DFT results

We ran TPSS on CdHgO2(11-20) (R-3m) (thickness t = 5.2 Å) (remark: doubtful: it includes the strain energy of another functional's geometry) and found that its surface formation energy is 0.42 J m⁻². We ran GGA-PBEsol on ScZr3In3(0001) (P6_3/m) (thickness t = 7.3 Å) and found that its surface formation energy is 1.34 J m⁻². We ran GGA-PBEsol on CrCo3(0001) (P6_3/mmc) (thickness t = 7.8 Å) (remark: doubtful) and found that its surface formation energy is 2.92 J m⁻². When Ti5S4(110) (I4/m) (thickness t = 19.7 Å) is calculated with HSE (remark: doubtful: it includes the strain energy of another functional's geometry), the surface formation energy is 0.64 J m⁻².